First-principles data

With r²SCAN, we obtain for an O atom (bonded to 2 In and 1 Ga; 3.45 Å from the defect) at interstitial H (charge +1; as a hydroxyl; nearest metals Ga at 2.5 Å, In at 2.7 Å, Ga at 2.9 Å, Ga at 3.2 Å and In at 3.2 Å) in amorphous indium gallium oxide with an atomic In:Ga ratio of 3:1 (remark: not checked against measurements; a learned potential made the glass; without the cell's charged background, about 0.2 eV higher per unit of positive charge; with the core hole its sign may differ) an initial-state O 1s core-level binding energy shift relative to the O average in the defect-free film of -0.05 eV and an initial-state O 1s core-level shift (CLS) from the same atom's binding energy in the pristine structure of 0.15 eV.
Calculations on an O atom (bonded to 3 Ga; 4.00 Å from the defect) at interstitial H (charge -1; as a hydroxyl; nearest metals Zn at 2.5 Å, Ga at 2.6 Å, Zn at 2.6 Å, Zn at 2.6 Å and Zn at 2.6 Å) in amorphous gallium zinc oxide with an atomic Ga:Zn ratio of 1:1 with r²SCAN (remark: such values missed their lab check; a learned potential made the glass; it may ionize in a larger cell; metals trap two of the electrons, and in HSE06 such forms are almost never as stable as charge +1; includes a lasting rearrangement of the glass) yield a NQCC C_Q for ¹⁷O of 5.82 MHz and a quadrupolar asymmetry of 0.29.
With transition-state theory on r2SCAN+rVV10, we obtain for the reaction C2H5* → H* + C2H4(g) (β-hydride elimination; the group's β H atom goes to the Si atom that bore the alkyl) at two neighbouring top atoms (Si-C2H5 and Si-H) on otherwise H-covered 4H-SiC(0001) (0.98 nm² surface cell) (remark: not checked against measurements) a log10(k/s⁻¹) at 1100 °C of -0.2, a log10(k/s⁻¹) at 1350 °C of 1.9 and a log10(k/s⁻¹) at 1600 °C of 3.5.
Calculations on the etch step (*O)2SiF(OH) + HCl(g) → (*O)SiClF(OH) + *OH (HCl breaking the Si-O back bond) on SiO₂(0001) (α-quartz) with a surface hydroxyl density of 9.7 nm⁻² in the form of geminal silanols (1.44 nm² surface cell) with ωB97M-V//r2SCAN+rVV10 with a CCSD(T) cluster correction (remark: r2SCAN+rVV10 missed its lab check on barriers; a higher saddle may lie on the way; the saddle covers only part of the step) yield an E_a from the adsorbed state of 1.83 eV, a transition-state energy relative to the separated reactants of 1.62 eV, a reverse activation energy of 0.76 eV and a largest cumulative energy rise between any state and a later one on the reaction pathway of 1.83 eV.
With HSE06 on r2SCAN geometries, we obtain for a Zn atom (bonded to 5 O; 2.76 Å from the defect) at interstitial H (charge -1; as a hydroxyl; nearest metals Ga at 2.4 Å, Ga at 2.5 Å, Zn at 2.8 Å, Ga at 2.9 Å and Ga at 3.1 Å) in InGaZnO₄ in the amorphous phase (remark: such values missed their lab check; a learned potential made the glass; metals trap two of the electrons, and in HSE06 such forms are almost never as stable as charge +1) a ⁶⁷Zn quadrupole coupling constant (C_Q) of 9.2 MHz.
With transition-state theory on ωB97M-V//r2SCAN+rVV10, we obtain for the reaction SiMe3(NMe2) → SiMe3* + NMe2* (opening one of the surface's Si-Si bonds; SiMe3(NMe2) = (dimethylamino)trimethylsilane) on Si(100)-(2×1), with one H on each dimer atom (1.18 nm² cell, gas at 10 Pa) (remark: r2SCAN+rVV10 missed its lab check on sticking probabilities; with estimated vibrations) a log k (base 10, k in s⁻¹) for the surface reaction from the adsorbed state at 250 °C of -9.8.
With HSE, we obtain for aluminum-site platinum in alpha-Al₂O₃ in R3̄c, rhombohedral a d_min(Pt–O), q = -1 of 2.09 Å, an off-center displacement of Pt (charge state -1) of 0.09 Å, a d_min(Pt–O), q = -2 of 1.98 Å, an off-center displacement of Pt (charge state -2) of 0.73 Å, a d_min(Pt–O), q = -3 of 1.95 Å and an off-center displacement of Pt (charge state -3) of 0.98 Å.
With HSE06 ΔSCF on r2SCAN+rVV10 geometries, we obtain for a Si atom (in Cl5Si2; bonded to 3 Cl and Si) of the adsorbed product of the step O-H* + Si2Cl6 → O-Si(SiCl3)Cl2* + HCl (SiCl3 = trichlorosilyl) on surface-hydroxylated m-HfO₂(1̄11) (2.3 OH_t and 2.3 OH_br per nm²) (at a coverage of 0.76/nm²) (remark: its lab check passed, but had no case like this; the product may have lower forms) a Si 2p3/2 BE (vs. E_vac of the adsorbate-free surface, one-point calibration to experiment) of 106.90 eV.
With r²SCAN, we obtain for oxygen-site nitrogen in rutile GeO₂ (charge -1, atom: O with 3 Ge at 1.85 to 1.91 Å, 2.5 Å from the defect) a net Bader charge on O in the ground state of -1.30 e and a shift in the QTAIM atomic charge of O from its value in the defect-free crystal of -0.01 e.
Calculations on one CO2 molecule in Si₂₈B₆P₄O₇₅ model of BPSG with three B and two P for every 14 Si (one cell's bottleneck, 8 Si/1 B/2 P/11 O ring, center 1.85 Å from nearest pristine-glass atom, min. contact 2.52 Å (C–O)) with r2SCAN+rVV10 (remark: not checked against measurements; the glass is a bond-switching model) yield a permeation energy barrier ΔE_perm (top of the easiest pathway through the glass, with the free gas as zero) of 0.31 eV, an E_a for diffusion (highest transition state on the easiest route through the glass vs. the most stable site) of 0.72 eV and a ZPE correction to the permeation barrier of 0.04 eV.
Calculations on Si on N's site in beta-Si3N4 in P63/m (on the N site with 3 Si neighbours at a mean 1.73 Å, net spin 1 μB at charge 0 and 0 μB at charge -1, in a metastable form at charge -1) with DD-r2SCAN (remark: one charge is never the lowest (negative U); such values missed their lab check) yield an emission FWHM at 0 K for electron capture in charge state 0 of 0.60 eV and a PL FWHM (0 K, hole capture, initial charge -1) of 0.59 eV.
Calculations on gaseous ZnMeI (name: iodo(methyl)zinc) with CCSD(T)//ωB97X-D3(BJ) yield an IE_v of 9.47 eV.